According to DFT-r2SCAN, TaW4 in I4/m has a bulk modulus of 296 GPa.

According to r²SCAN+rVV10, BaAu2GeSe4 in C2221 has a bulk modulus of 35 GPa.

At the DFT-r2SCAN level, Er3CuAl3Ge2 in P-62m shows a bulk modulus of 94 GPa.

According to r²SCAN+D4, tetradymite (Bi14Te13S8) has a bulk modulus of 27 GPa.

At the DFT-r2SCAN level, NiTi4S8 in C2/m shows a bulk modulus of 65 GPa.

At the DFT-r2SCAN level, Ag16CuBe7Ge8S32 in I-4 shows a bulk modulus of 70 GPa.

According to r²SCAN+rVV10, Mn2Rh in Cmcm has a bulk modulus of 141 GPa.

At the DFT-r2SCAN level, cadmium orthoborate in P-1 shows a bulk modulus of 110 GPa.

At the DFT-r2SCAN level, BaPd3Al2 in P6/mmm shows a bulk modulus of 98 GPa.

According to r²SCAN+rVV10, Cu2ZnSnTe3S in Cm has a bulk modulus of 60 GPa.

According to DFT-r2SCAN, ZrVMo in Imma has a bulk modulus of 166 GPa.

According to DFT-r2SCAN, NaGdS2 in R-3m has a bulk modulus of 48 GPa.

According to DFT-r2SCAN, L21 Co2MnGa has a bulk modulus of 192 GPa.

At the r²SCAN+rVV10 level, ordered Mg0.2Zn0.8Se in P3m1 shows a bulk modulus of 63 GPa.

At the DFT-r2SCAN level, Ba3GaO in Pm-3m shows a bulk modulus of 36 GPa.

At the DFT-PBEsol level, Ca3Au3In in Pnma shows a bulk modulus of 58 GPa.

At the DFT-r2SCAN level, La4ON3 in Cmmm shows a bulk modulus of 133 GPa.

According to DFT-r2SCAN, CuCd2GaS4 in I-42m has a bulk modulus of 70 GPa.

According to DFT-r2SCAN, SmFeSi in P4/nmm has a bulk modulus of 85 GPa.

According to r²SCAN+U, Ca3Fe4V6O24 in P-1 has a bulk modulus of 92 GPa.

At the r²SCAN+rVV10 level, Nb5GaSn2 in I4/mcm shows a bulk modulus of 172 GPa.

According to r²SCAN+rVV10, Rb2MgO2 in Ibam has a bulk modulus of 47 GPa.

According to r²SCAN+rVV10, MgPdIn3 in P2_1/c has a bulk modulus of 73 GPa.

At the DFT-r2SCAN level, VMo in Cmmm shows a bulk modulus of 235 GPa.